Computed values

We ran PBEsol on Ga2MgGeO6 in No. 146 and found that its lowest ω_opt(Γ) (< 0 if imaginary) is 167.5 cm-1, its average electronic part of the relative permittivity is 4.103, its direction-averaged n(0) is 2.026 and its birefringence (n_e − n_o) is -0.028.
When thortveitite-type In2Si2O7 (+1% axial strain in the [001] direction) is calculated with r2SCAN, the lowest ω_opt(Γ) (< 0 if imaginary) is 110.5 cm-1.
We ran rev-vdW-DF2 on trigonal Se (shear strain of +1.12% between the [0001] and [1-100] directions) and found that its lowest ω_opt(Γ) (< 0 if imaginary) is 114.8 cm-1.
When NiAuLaCa in No. 38 is calculated with PET-OMat-S (machine-learned potential), the lowest ω_opt(Γ) (< 0 if imaginary) is 80.31 cm-1.
When antiperovskite Mn4N (+1% axial strain in the [001] direction) is calculated with PET-OMat-S (machine-learned potential), the lowest ω_opt(Γ) (< 0 if imaginary) is 77.85 cm-1.
When Co2Mn2YLaAs4 in No. 21 (in the LaYMn2Co2P4 lattice) is calculated with PBEsol, the lowest ω_opt(Γ) (< 0 if imaginary) is 84.87 cm-1.
We ran LDA on AlAu2Y in No. 225 and found that its lowest ω_opt(Γ) (< 0 if imaginary) is 68.48 cm-1.
We ran HSE06 on Al3CoTa2 in No. 166 (-0.5% axial strain in the [11-20] direction) and found that its lowest ω_opt(Γ) (< 0 if imaginary) is 108.4 cm-1.
When SnZnAuRu in No. 216 is calculated with HSEsol (remark: doubtful: differences from other cells or methods may come from unequal k-meshes, smearings or other settings), the lowest ω_opt(Γ) (< 0 if imaginary) is 87.91 cm-1.
When BiInS2 in No. 13 is calculated with PET-OMat-S (machine-learned potential), the lowest ω_opt(Γ) (< 0 if imaginary) is 10.63 cm-1.
When PbHgAg2STe3 in No. 8 is calculated with PET-OMAD-S (machine-learned potential), the lowest ω_opt(Γ) (< 0 if imaginary) is 21.57 cm-1.
When SnHgCu2Se2Te2 in No. 42 (+1% axial strain in the [010] direction) is calculated with PBEsol, the lowest ω_opt(Γ) (< 0 if imaginary) is 33.01 cm-1.